With r²SCAN, we obtain for La₂RhPdP₂O₂ [P4̄m2, tetragonal] a field gradient Vzz (P) of 1.15 ×10²¹ V/m² and a field gradient's asymmetry (P) of 0.91.
Calculations on the Ti-Nb-Ir compound TiNb₄Ir₅ [P4/mmm, tetragonal] with r²SCAN yield a field gradient Vzz (Ti) of 0.56 ×10²¹ V/m², a field gradient's asymmetry (Ti) of 0.00, a quadrupole coupling size (Ti) of 3.32 MHz and a highest NQR line (Ti) of 0.711 MHz.
Calculations on NaTlUCl₆ (sodium thallium uranium chloride) [P3̄1c, trigonal] with r2SCAN+U yield a field gradient Vzz (Na) of 0.084 ×10²¹ V/m², a field gradient's asymmetry (Na) of 0.00, a quadrupole coupling size (Na) of 0.211 MHz, a highest NQR line (Na) of 0.106 MHz, a field gradient Vzz (Tl) of -0.74 ×10²¹ V/m² and a field gradient's asymmetry (Tl) of 0.00.
Calculations on the Cr-Rh-Pt compound CrRhPt₂ [I4̄m2, tetragonal] with r²SCAN yield a field gradient Vzz (Cr) of 0.20 ×10²¹ V/m², a field gradient's asymmetry (Cr) of 0.00, a quadrupole coupling size (Cr) of 0.714 MHz, a highest NQR line (Cr) of 0.357 MHz, a field gradient Vzz (Rh) of 1.19 ×10²¹ V/m² and a field gradient's asymmetry (Rh) of 0.00.
With r²SCAN, we obtain for K₂TlScF₆ (potassium thallium scandium fluoride) [R3̄, rhombohedral] a field gradient Vzz (Sc) of -0.39 ×10²¹ V/m², a field gradient's asymmetry (Sc) of 0.00, a quadrupole coupling size (Sc) of 2.07 MHz, a highest NQR line (Sc) of 0.444 MHz, a field gradient Vzz (F) of 2.41 ×10²¹ V/m² and a field gradient's asymmetry (F) of 0.14.
Calculations on KPb2SbCl8 [P2/m] with r2SCAN+rVV10 yield a field gradient Vzz (Sb) of 1.66 ×10²¹ V/m², a field gradient's asymmetry (Sb) of 0.70, a quadrupole coupling size (Sb) of 21.8 MHz and a highest NQR line (Sb) of 6.07 MHz.
With r²SCAN, we obtain for Tl₂BiW₃O₁₂ (thallium bismuth tungsten oxide) [R3̄m, rhombohedral] a field gradient Vzz (W) of -15.5 ×10²¹ V/m² and a field gradient's asymmetry (W) of 0.88.
With r²SCAN, we obtain for KAgCrO₄ (potassium silver chromium oxide) [P2₁/m, monoclinic] a field gradient Vzz (K) of -2.15 ×10²¹ V/m², a field gradient's asymmetry (K) of 0.51, a quadrupole coupling size (K) of 3.13 MHz, a highest NQR line (K) of 1.63 MHz, a field gradient Vzz (Ag) of -4.46 ×10²¹ V/m² and a field gradient's asymmetry (Ag) of 0.12.